First-principles data

According to HSE06, substitutional Mo on the Ta site (MoTa) in B-Ta$_2$O$_5$ has a zero phonon line (hole capture at charge 0) of 2.87 eV, a relaxation energy (hole capture at charge 0) of 1.05 eV, a mean phonon energy (hole capture at charge 0) of 84 meV, a lower bound on the Huang Rhys factor (hole capture at charge 0) of 12.5, a classical barrier to nonradiative capture (hole capture at charge 0) of 0.78 eV and an emission peak if radiative (hole capture at charge 0) of 1.82 eV. At the RPBE//r2SCAN+rVV10 level, the reaction Hf(OCH3)2* + F* + Si(CH3)3(OCH3)(g) → Hf(OCH3)3* + SiF(CH3)3(g) at a top Hf atom (originally bonded to already come out onto the surface, 6.3 Å from its site, and has 6 F) on F-terminated m-HfO$_2$($\bar{1}$11) (18.3 F nm⁻²) (reconstructed surface, 1.31 nm² cell) (remark: not checked against measurements; includes a rearrangement of the surface; the surface has many rebuilt forms, and lower ones may exist; the surface is metastable, as it has a lower form) shows a reaction energy of the ligand's uptake of -0.18 eV. At the r2SCAN with HSE06 band edges level, vanadium (V, which isn't a vacancy) on Zr's site in ZrO2 (Pca21) (in the growth that favours it most, with chemical potentials relative to the elements of -4.01 eV for V and -7.29 eV for Zr) (remark: not checked against measurements) shows a formation energy with Fermi level at valence band top (charge +1) of -1.37 eV, a formation energy with Fermi level at valence band top (charge 0) of 0.87 eV, a formation energy with Fermi level at valence band top (charge -1) of 3.66 eV, a formation energy with Fermi level at valence band top (charge -2) of 8.04 eV and a formation energy with Fermi level in mid gap of 0.87 eV. At the a collision-limit estimate on PBE0-D3(BJ) with Lindemann falloff level, the gas-phase reaction MoOF4 → MoF4 + O (remark: not checked against measurements) shows a log10 of an upper bound on the rate constant in s⁻¹ (300 °C, in 100 Pa of N2) of -31.7. According to r2SCAN molecular dynamics, the recoil ejection of SiF from the surface of clean Si(100)-p(2×2) buckled-dimer surface after addition of 1.7 F atoms per nm² (SiF with 3 Si-Si bonds to the surface given 8.285 eV of translational energy straight out along the normal, its Si starting 1.51 Å under the highest atom, single run in a 1.18 nm² cell at 0 K) has a gain in potential energy (at 9.08 fs) of 0.97 eV, a gain in potential energy (at 19.01 fs) of 2.86 eV, a gain in potential energy (at 30.87 fs) of 4.33 eV, a gain in potential energy (at 45.36 fs) of 5.01 eV, a gain in potential energy (at 61.03 fs) of 5.48 eV and a gain in potential energy (at 80.77 fs) of 5.96 eV. According to r2SCAN on r2SCAN+rVV10 geometries, an F atom (bonded to Mo; F-Mo 1.87 Å) of intact adsorbed MoF6 on adsorbate-free Rh (111) facet (adsorbed at an areal density of 1.01/nm²) (remark: a charge-transfer final state, so the main line may lie higher) has a Bader charge of F (with the core hole, counting its charge) of 0.03 e and an adsorbate's gain of Bader electrons with the core hole (which overstates the charge transfer) of 0.85. According to ωB97M-V//ωB97X-D3(BJ), gaseous Li(OH) (name: hydroxolithium) has a change in the cation's energy on relaxing from the neutral's geometry of -0.38 eV. At the r2SCAN+rVV10 level, the reaction MoO2Cl2 → MoO2Cl* + Cl* at a full inhibitor layer of trimethoxy(propyl)silane (bound by Si(nPr)(OMe)3 + H* → SiC5H13O2* + CH4O; 2.5 per nm²) on amorphous HfO$_2$ film surface with an areal OH density of 6.7/nm² (supercell area of 1.19 nm²) (remark: not checked against measurements; from a constrained structure, not a true saddle; one patch of a glass that a learned potential made; the top may be a constrained point on the way into the layer) shows a transition-state energy (relative to the separated reactants) of -0.26 eV and a shift of the transition-state energy by the inhibitor (inhibited less uninhibited surface, each at its best site) of 1.48 eV. According to ωB97M-V//ωB97X-D3(BJ), gaseous AlHMe (name: hydrido(methyl)aluminium) (remark: not checked against measurements) has a vertical ionization energy of 7.26 eV, a vertical electron affinity of 0.63 eV, an adiabatic electron affinity of 0.97 eV and an anion vertical detachment energy of 1.21 eV. According to harmonic transition-state theory on optB88-vdW//rev-vdW-DF2, loss of one H atom from adsorbed RuHCl₃ to the surface, forming RuCl₃* and H*, on Al-terminated RuAl(100) (remark: the same calculation in rev-vdW-DF2 missed its lab check on barriers; a bond is so stretched that an adsorbate may be little more than its pieces) has a log10 of the backward rate constant in s⁻¹ (300 °C, per site at unit coverages) of 7.9. At the r2SCAN+rVV10 level, a Si dangling orbital (•Si≡Ge2Si) in the near-interface region of HfO$_2$/SiO$_2$ on (001)-oriented Si$_{0.75}$Ge$_{0.25}$ strained to the Si lattice (0.6 Å into the Si0.75Ge0.25 from interface 4, the lower (001) face of Si0.75Ge0.25 against SiO2, total charge 0, reaction: Si-H + NH3 → Si-NH2 + H2) (remark: one path at one site in one model; the bonds that change differ from those named; an end point may not be fully relaxed; the path dips below its end; not checked against measurements) shows a reaction energy (final less initial state) of 0.15 eV. At the PBEsol level, the band of the bend of OH bonded to two Sr and Ti (the lower in wavenumber of 2 such; 4 modes per cell) on hydroxylated tetragonal SrTiO3(001), SrO-ended, with 3.3 OH that bridge two Sr and 3.3 lattice OH per nm² (1.2 nm² cell) (remark: such values missed their lab check in r2SCAN+rVV10; the real surface's full reconstruction is left out) shows a harmonic wavenumber (intensity-weighted mean) of 1111 cm-1. According to RPBE on rescaled r2SCAN geometries, a substrate-free layer, 0.24 nm thick, parallel to the (111) plane of Ag (Fm$\bar{3}$m, #225) (conduction along [10$\bar{1}$] at 300 K, thickness of 1 atomic plane) (remark: not checked against measurements) has a ballistic conductance per width of 2.94 G₀/nm, a ballistic conductance per cross-sectional area of 0.938 ×10¹⁵ S/m², a ratio to the bulk's ballistic conductance per area of 1.08 and a ratio to the bulk's conductivity (at the same constant relaxation time) of 1.13. At the PBEsol level, Ir self-diffusion in bulk fcc Ir (remark: the same calculation in r2SCAN missed its lab check) shows an activation energy including any defect formation of 4.71 eV. According to DD-PBE0, interstitial F in amorphous Ga2O3 (at a site where it rests at charge -1 as a fluoride ion, with F bonded to Ga at 2.07 Å, Ga at 2.18 Å, Fermi level at the conduction band minimum, against ½F2) (remark: a learned potential made the glass; not checked against measurements; one site in one model) has a formation energy (charge -1) of -4.11 eV. According to optB88-vdW//PBE0-D3(BJ), the gas-phase reaction CH2CCHC(CH2)OH → CH2CCHCCH + H2O (remark: the same calculation in ωB97M-V missed its lab check on main-group barriers) has an activation enthalpy at 298 K (one step) of 274.2 kJ/mol.